We ran GGA-PBEsol on ThCr2Si2-type BaRh2As2 (I4/mmm) and found that its D(E) averaged from about 0.4 eV below to about 0.4 eV above EF is 0.619 states/eV per atom.
We ran r²SCAN on the V_{Pd} (q = 0) defect (4-fold site) in Pd₂Si (Pnma) (24-atom cell) and found that its D(E) averaged from about 0.4 eV below to about 0.4 eV above EF is 0.197 states/eV per atom.
We ran r²SCAN on the Al_{Pt} (q = 0) defect in FeSi-type PtAl (32-atom cell) and found that its D(E) averaged from about 0.4 eV below to about 0.4 eV above EF is 0.163 states/eV per atom.
We ran RPBE on Ti₄Mn₂BeOs (P4/mmm) (remark: doubtful) and found that its D(E) averaged from about 0.4 eV below to about 0.4 eV above EF is 0.828 states/eV per atom.